calcium gallium sulfide (CaGa2S4) [P2_1/c], (110) surface plane by r2SCAN (remark: perhaps lowered by a distortion) -> surface energy σ 0.54 J/m2
RhCu4 [I4/m], (231) surface by r2SCAN -> surface energy σ 1.81 J/m2
magnesium mercury telluride Mg2HgTe3 [Imm2], (130) surface plane by r2SCAN -> surface energy σ 0.36 J/m2
Pd3Te8 [R-3], (01-12) surface by r2SCAN -> surface energy σ 0.32 J/m2